trigonal Zr₂HfS₆ (#162)
functional: r²SCAN+D3(BJ)
mean atomic volume: 23 Å^3/atom

tetragonal Sc₃Mg₅ (#139), (100)-oriented surface, 10.0 Å film
functional: r2SCAN meta-GGA
⟨dNN⟩: 3.071 Å
z_max − z_min of the slab's atomic positions: 8.362 Å
shortest interatomic distance: 3.051 Å

trigonal Al₂GaBP₄ (#156), neutral gallium-on-phosphorus antisite defect (next to 1 B), 32-atom cell
functional: r2SCAN meta-GGA
largest atomic shift in the host crystal: 0.181 Å

trigonal Al₂NAs (#156), nitrogen-site carbon, 1 in 9
functional: r2SCAN meta-GGA
D(E) averaged from about 0.4 eV below to about 0.4 eV above EF: 0.104 states/eV per atom